We ran r²SCAN+rVV10 on PrMg(110) grown on CoAl2O4(110) and found that its shortest distance across is 1.95 Å and its interface dipole is -0.934 eV.
We ran r²SCAN+rVV10 on Pt(111) grown on Sr4P2O(001), lattice match 2 and found that its shortest distance across is 2.37 Å and its interface dipole is 3.26 eV.
When LaCuO2(01-12) grown on Si3Ge(110) [diamond structure (100)] is calculated with r²SCAN+rVV10, the shortest distance across is 1.65 Å.
We ran r²SCAN+rVV10 on Pm-3m CoAl(100) on Ia-3 Dy2O3(110) and found that its shortest distance across is 1.94 Å and its interface dipole is 2.09 eV.
We ran r²SCAN+rVV10 on Pm-3m AuZn(110) on F-43m CdTe(110) and found that its shortest distance across is 2.72 Å and its interface dipole is 0.299 eV.
When δ-NbN(100) grown on ScNiSb(100) is calculated with r²SCAN+rVV10, the shortest distance across is 1.85 Å and the interface dipole is -0.376 eV.
We ran r²SCAN+rVV10 on ScNi2(111) grown on LaOS(111) and found that its shortest distance across is 2.01 Å and its interface dipole is 0.823 eV.
We ran r²SCAN+rVV10 on Im-3m Ta(100) on Fm-3m KCl(100) and found that its shortest distance across is 2.92 Å and its interface dipole is 2.26 eV.
We ran r²SCAN+rVV10 on Au(111) grown on FeSi(110), lattice match 4 and found that its shortest distance across is 2.34 Å and its interface dipole is -0.0567 eV.
When Pt(111) grown on Ba2ZnSb2(010) is calculated with r²SCAN+rVV10, the shortest distance across is 2.64 Å and the interface dipole is 3.24 eV.
We ran r²SCAN+rVV10 on K(110) grown on CaPtO3(110) and found that its shortest distance across is 2.45 Å and its interface dipole is -3.42 eV.
We ran r²SCAN+rVV10 on Ag(110) grown on AlInP2(100) [zincblende (110)] and found that its shortest distance across is 2.49 Å and its interface dipole is -0.611 eV.